Computed values

r2SCAN shifted to the HSE06 gap predicts that Na2Li2ZrSe4 [C2/m] has a static index of refraction (electronic only) of 2.49, an ε$_{inf}$ of 6.21, a refractive index n (λ = 589 nm) of 2.64, a long-wavelength birefringence of 0.203, a refractive-index anisotropy at 589 nm of 0.219 and a threshold energy for direct absorption of 1 per micrometer of 1.71 eV.
r2SCAN+U+rVV10 shifted to the HSE06 gap gives CsCdTiCl6 [C2] a static index of refraction (electronic only) of 1.70, an ε$_{inf}$ of 2.89, a refractive index n (λ = 589 nm) of 1.73, a long-wavelength birefringence of 0.020, a refractive-index anisotropy at 589 nm of 0.025 and an Abbe number V$_{d}$ of 27.
r2SCAN shifted to the HSE06 gap gives RaSrPb2O6 [Pmc21] a static index of refraction (electronic only) of 2.53, an ε$_{inf}$ of 6.38, a refractive index n (λ = 589 nm) of 2.48, a long-wavelength birefringence of 0.021, a refractive-index anisotropy at 589 nm of 0.104 and a threshold energy for direct absorption of 1 per micrometer of 1.27 eV.
r2SCAN shifted to the HSE06 gap predicts that Np$_{2}$NaF$_{9}$ [Pnma] has a static index of refraction (electronic only) of 1.60, an ε$_{inf}$ of 2.57, a refractive index n (λ = 589 nm) of 1.62, a long-wavelength birefringence of 0.023, a refractive-index anisotropy at 589 nm of 0.029 and an Abbe number V$_{d}$ of 40.
r2SCAN shifted to the HSE06 gap predicts that CdCu$_{2}$GeSe$_{2}$S$_{2}$ [C2] has a static index of refraction (electronic only) of 2.87, an ε$_{inf}$ of 8.21, a refractive index n (λ = 589 nm) of 3.19, a long-wavelength birefringence of 0.144, a refractive-index anisotropy at 589 nm of 0.169 and a threshold energy for direct absorption of 1 per micrometer of 1.24 eV.
r2SCAN shifted to the HSE06 gap gives IrK$_{3}$F$_{7}$ [Cm] a static index of refraction (electronic only) of 1.51, an ε$_{inf}$ of 2.28, a refractive index n (λ = 589 nm) of 1.54, a long-wavelength birefringence of 0.037, a refractive-index anisotropy at 589 nm of 0.052 and a threshold energy for direct absorption of 1 per micrometer of 2.30 eV.
r2SCAN shifted to the HSE06 gap gives In$_{3}$O$_{7}$P [R3m] a static index of refraction (electronic only) of 1.77, an ε$_{inf}$ of 3.12, a refractive index n (λ = 589 nm) of 1.80, a long-wavelength birefringence of 0.030, a refractive-index anisotropy at 589 nm of 0.031 and an Abbe number V$_{d}$ of 35.
r2SCAN+rVV10 shifted to the HSE06 gap gives RbMg4Bi2As [P4/mmm] a static index of refraction (electronic only) of 3.03, an ε$_{inf}$ of 9.19, a refractive index n (λ = 589 nm) of 3.59, a long-wavelength birefringence of 0.105, a refractive-index anisotropy at 589 nm of 0.059 and a threshold energy for direct absorption of 1 per micrometer of 1.19 eV.
r2SCAN+rVV10 shifted to the HSE06 gap predicts that InSeF [C2/m] has a static index of refraction (electronic only) of 2.30, an ε$_{inf}$ of 5.31, a refractive index n (λ = 589 nm) of 2.48, a long-wavelength birefringence of 0.275, a refractive-index anisotropy at 589 nm of 0.393 and a threshold energy for direct absorption of 1 per micrometer of 2.36 eV.
r2SCAN shifted to the HSE06 gap gives RbAgS$_{2}$O$_{8}$ [C2/m] a static index of refraction (electronic only) of 2.16, an ε$_{inf}$ of 4.65, a refractive index n (λ = 589 nm) of 3.20, a long-wavelength birefringence of 0.750, a refractive-index anisotropy at 589 nm of 3.272 and a threshold energy for direct absorption of 1 per micrometer of 1.72 eV.
r2SCAN+rVV10 shifted to the HSE06 gap gives BiCa$_{3}$As [Pmmn] a static index of refraction (electronic only) of 3.04, an ε$_{inf}$ of 9.26, a refractive index n (λ = 589 nm) of 4.06, a long-wavelength birefringence of 0.138, a refractive-index anisotropy at 589 nm of 0.640 and a threshold energy for direct absorption of 1 per micrometer of 1.59 eV.
r2SCAN+rVV10 shifted to the HSE06 gap gives TiGeSe$_{4}$ [Cmc2$_{1}$] a static index of refraction (electronic only) of 3.25, an ε$_{inf}$ of 10.6, a refractive index n (λ = 589 nm) of 3.61, a long-wavelength birefringence of 0.405, a refractive-index anisotropy at 589 nm of 0.334 and a threshold energy for direct absorption of 1 per micrometer of 1.33 eV.
r2SCAN+rVV10 shifted to the HSE06 gap predicts that TiF4 [Pnma] has a static index of refraction (electronic only) of 1.60, an ε$_{inf}$ of 2.56, a refractive index n (λ = 589 nm) of 1.62, a long-wavelength birefringence of 0.123, a refractive-index anisotropy at 589 nm of 0.131 and an Abbe number V$_{d}$ of 43.
r2SCAN shifted to the HSE06 gap gives Al$_{4}$Y$_{2}$Ba$_{6}$O$_{15}$ [P2/c] a static index of refraction (electronic only) of 1.83, an ε$_{inf}$ of 3.35, a refractive index n (λ = 589 nm) of 1.86, a long-wavelength birefringence of 0.020, a refractive-index anisotropy at 589 nm of 0.021 and an Abbe number V$_{d}$ of 46.
r2SCAN+rVV10 shifted to the HSE06 gap predicts that PtBa$_{6}$S$_{5}$ [C2/m] has a static index of refraction (electronic only) of 2.29, an ε$_{inf}$ of 5.24, a refractive index n (λ = 589 nm) of 2.46, a long-wavelength birefringence of 0.001, a refractive-index anisotropy at 589 nm of 0.002 and an Abbe number V$_{d}$ of 9.1.
r2SCAN+rVV10 shifted to the HSE06 gap gives HoLaNa$_{2}$Te$_{4}$ [P2/m] a static index of refraction (electronic only) of 2.61, an ε$_{inf}$ of 6.80, a refractive index n (λ = 589 nm) of 2.96, a long-wavelength birefringence of 0.163, a refractive-index anisotropy at 589 nm of 0.288 and a threshold energy for direct absorption of 1 per micrometer of 2.69 eV.
r2SCAN shifted to the HSE06 gap + spin-orbit coupling gives USr$_{2}$Rb$_{2}$O$_{6}$ [C2/m] a static index of refraction (electronic only) of 1.75, an ε$_{inf}$ of 3.05, a refractive index n (λ = 589 nm) of 1.78, a long-wavelength birefringence of 0.073, a refractive-index anisotropy at 589 nm of 0.080 and an Abbe number V$_{d}$ of 35.
r2SCAN shifted to the HSE06 gap predicts that PaAgLi$_{2}$S$_{4}$ [P2/m] has a static index of refraction (electronic only) of 2.62, an ε$_{inf}$ of 6.88, a refractive index n (λ = 589 nm) of 3.10, a long-wavelength birefringence of 0.342, a refractive-index anisotropy at 589 nm of 0.611 and a threshold energy for direct absorption of 1 per micrometer of 1.84 eV.
r2SCAN+rVV10 shifted to the HSE06 gap predicts that Sn$_{4}$SiS$_{6}$ [Cc] has a static index of refraction (electronic only) of 2.83, an ε$_{inf}$ of 8.01, a refractive index n (λ = 589 nm) of 3.41, a long-wavelength birefringence of 0.254, a refractive-index anisotropy at 589 nm of 0.702 and a threshold energy for direct absorption of 1 per micrometer of 1.98 eV.
r2SCAN shifted to the HSE06 gap gives In$_{2}$ScF$_{5}$ [C2/c] a static index of refraction (electronic only) of 1.92, an ε$_{inf}$ of 3.70, a refractive index n (λ = 589 nm) of 2.04, a long-wavelength birefringence of 0.274, a refractive-index anisotropy at 589 nm of 0.399 and an Abbe number V$_{d}$ of 9.5.
r2SCAN shifted to the HSE06 gap predicts that ZrNaRb$_{2}$OF$_{5}$ [I4mm] has a static index of refraction (electronic only) of 1.52, an ε$_{inf}$ of 2.31, a refractive index n (λ = 589 nm) of 1.53, a long-wavelength birefringence of 0.088, a refractive-index anisotropy at 589 nm of 0.094 and an Abbe number V$_{d}$ of 70.
r2SCAN shifted to the HSE06 gap predicts that Hf$_{3}$SiO$_{8}$ [I$\bar{4}$2m] has a static index of refraction (electronic only) of 2.01, an ε$_{inf}$ of 4.05, a refractive index n (λ = 589 nm) of 2.04, a long-wavelength birefringence of 0.051, a refractive-index anisotropy at 589 nm of 0.055 and an Abbe number V$_{d}$ of 55.
r2SCAN shifted to the HSE06 gap + spin-orbit coupling predicts that SnAt$_{2}$ [P6$_{3}$mc] has a static index of refraction (electronic only) of 3.21, an ε$_{inf}$ of 10.3, a refractive index n (λ = 589 nm) of 3.99, a long-wavelength birefringence of 0.217, a refractive-index anisotropy at 589 nm of 0.491 and a threshold energy for direct absorption of 1 per micrometer of 1.11 eV.
r2SCAN+rVV10 shifted to the HSE06 gap gives NbIn$_{2}$Cl$_{6}$ [P2$_{1}$/c] a static index of refraction (electronic only) of 2.21, an ε$_{inf}$ of 4.89, a refractive index n (λ = 589 nm) of 2.24, a long-wavelength birefringence of 0.110, a refractive-index anisotropy at 589 nm of 0.542 and a threshold energy for direct absorption of 1 per micrometer of 1.62 eV.